DFT results

- MgCrZn4 (space group F-43m): r²SCAN formation energy -0.10 eV per atom
- Sc8PdAu2 (space group C2/m): r²SCAN formation energy -0.53 eV per atom
- MgZrRh4Zn2 (space group P4/mmm): r²SCAN formation energy -0.69 eV per atom
- NiAs-type ZrTe (space group P6_3/mmc): r²SCAN formation energy -0.96 eV per atom
- MgPtF6 (space group C2/m): r²SCAN+rVV10 formation energy -2.40 eV per atom
- Sm2Mo3O12 (space group C2/c): r²SCAN formation energy -2.72 eV per atom [measured: Sm2Mo3O12 (orthorhombic, Pba2): formation enthalpy = -4276 kJ/mol]
- AmCm3Zr4O14 (space group R-3m): r²SCAN formation energy -3.63 eV per atom
- Ag4AsSe3 (space group Cc): r²SCAN formation energy -0.05 eV per atom
- NiPt3Cu12 (space group P4/mmm): r²SCAN formation energy -0.11 eV per atom
- C36H24N6O8S4Zn2 (space group P-1): r²SCAN+rVV10 formation energy -0.20 eV per atom
- Ca2LaPd (space group Pnma): r²SCAN formation energy -0.40 eV per atom
- NbRu6Al5 (space group Cmmm): r²SCAN formation energy -0.73 eV per atom
- La3In2Ge (space group P-3m1): r²SCAN formation energy -0.68 eV per atom
- Ca3Ta3VN8 (space group R-3m): r²SCAN formation energy -1.34 eV per atom
- Ba3Au2In3 (space group Cmcm): r²SCAN formation energy -0.65 eV per atom
- Ce2NpO6 (space group P-3m1): r²SCAN+U formation energy -3.73 eV per atom